DFT results

melt-quenched amorphous germanium-arsenic-sulfur (9 at.% Ge, 35 at.% As and 56 at.% S)
functional: r²SCAN+rVV10
remark: a learned potential made the glass
density: 3.134 g/cm³
Young's modulus: 15.2 GPa
mean coordination: 2.53
mean bond length: 2.293 Å
formation energy: -0.116 eV/atom

amorphous Ge21As9Se61Te9
functional: r²SCAN with HSE06's shift
remark: a learned potential made the glass
refractive index at 1550 nm: 2.619